{"compound": "Sn-substituted ZrO2 with the tetragonal P42/nmc structure and an Sn cation fraction of 6.25%", "system": "ε_xx = ε_yy = -2% referred to the polar phase's (111) plane, this phase's own lowest-energy orientation, one SQS realization, Zr30Sn2O64", "method": "r²SCAN+rVV10", "effective coordination number of Sn": 5.5, "d_mean(Sn), bond length [Å]": 2.059, "effective coordination number of Zr": 6.5, "d_mean(Zr), bond length [Å]": 2.142, "effective coordination number of O": 3.2, "d_mean(O), bond length [Å]": 2.137}